We ran r²SCAN on LaAlUO₆ [P3̄1c, No. 163] and found that its magnitude of the O quadrupole coupling constant is 0.923 MHz and its frequency of the uppermost O NQR line is 0.257 MHz.
When Ba₆In₅N [R3̄c, No. 167] is calculated with r²SCAN, the magnitude of the N quadrupole coupling constant is 0.419 MHz and the frequency of the uppermost N NQR line is 0.315 MHz.